r2SCAN run on Mg4Ag3Zn2 (C2/m) finished: interband imaginary permittivity ε″ at 3 eV = 5.9, interband imaginary permittivity ε″ at 5 eV = 2.0
r2SCAN run on W13Ta3 (Amm2) finished: interband imaginary permittivity ε″ at 0.5 eV = 35, interband imaginary permittivity ε″ at 0.75 eV = 25, interband imaginary permittivity ε″ at 1 eV = 29, interband imaginary permittivity ε″ at 1.25 eV = 31, interband imaginary permittivity ε″ at 1.5 eV = 30, interband imaginary permittivity ε″ at 2 eV = 24
r2SCAN run on ZnPt3Rh4 (C2/m) finished: interband imaginary permittivity ε″ at 0.5 eV = 219, interband imaginary permittivity ε″ at 0.75 eV = 133, interband imaginary permittivity ε″ at 1 eV = 96, interband imaginary permittivity ε″ at 1.25 eV = 63, interband imaginary permittivity ε″ at 1.5 eV = 46, interband imaginary permittivity ε″ at 2 eV = 25
r2SCAN run on Ga2AgMg2 (P4/mbm) finished: interband imaginary permittivity ε″ at 3 eV = 12, interband imaginary permittivity ε″ at 5 eV = 3.5
r2SCAN run on SnNiAs (Pmn21) finished: interband imaginary permittivity ε″ at 0.5 eV = 22, interband imaginary permittivity ε″ at 0.75 eV = 26, interband imaginary permittivity ε″ at 1 eV = 23, interband imaginary permittivity ε″ at 1.25 eV = 29, interband imaginary permittivity ε″ at 1.5 eV = 36, interband imaginary permittivity ε″ at 2 eV = 32
r2SCAN run on AlPtPdZr (F-43m) finished: interband imaginary permittivity ε″ at 3 eV = 6.9, interband imaginary permittivity ε″ at 5 eV = 13
r²SCAN+rVV10 run on Ag2CuSbTe4 (I-42m) finished: interband imaginary permittivity ε″ at 0.5 eV = 15, interband imaginary permittivity ε″ at 0.75 eV = 13, interband imaginary permittivity ε″ at 1 eV = 8.2, interband imaginary permittivity ε″ at 1.25 eV = 7.3, interband imaginary permittivity ε″ at 1.5 eV = 7.6, interband imaginary permittivity ε″ at 2 eV = 6.0
r2SCAN run on Ru3NbTi4 (Pmmm) finished: interband imaginary permittivity ε″ at 0.5 eV = 76, interband imaginary permittivity ε″ at 0.75 eV = 43, interband imaginary permittivity ε″ at 1 eV = 23, interband imaginary permittivity ε″ at 1.25 eV = 20, interband imaginary permittivity ε″ at 1.5 eV = 29, interband imaginary permittivity ε″ at 2 eV = 34